- bare Ru(0001), surface Ru atom (bonded to 9 Ru, and to Cl and W of the adsorbate; 0.1 Å above the adsorbate-free surface's top heavy atom; one of 2 alike) beside the adsorbed product of the step WCl5 → WCl4* + Cl*, coverage 0.99 per nm²: RPBE ΔSCF on r2SCAN+rVV10 geometries (remark: its lab check passed, but had no case like this; the product may have lower forms) binding energy of the Ru 3d5/2 photoemission line (zero at the Fermi level, calibrated using one measured line) 279.71 eV, ΔBE(Ru 3d5/2) vs. the substrate peak -0.29 eV